DFT results

1. *CH₂CH → *C₂H₂ + *H over Mo(111): r2SCAN+rVV10//rev-vdW-DF2 (remark: not checked against measurements) reaction energy (each species adsorbed separately) -0.92 eV
2. am-InGaZnO₄, O atom (bonded to 2 Ga and 1 Zn; 3.11 Å from the defect) at an O vacancy (charge +2; the missing O was bonded to 1 In, 1 Ga and 1 Zn; nearest metals Zn at 2.0 Å, Ga at 2.3 Å, In at 2.5 Å, Ga at 3.1 Å and Ga at 3.3 Å): DFT (r2SCAN) (remark: such values missed their lab check; a learned potential made the glass) quadrupole coupling C_Q of ¹⁷O 5.76 MHz, field-gradient asymmetry η 0.60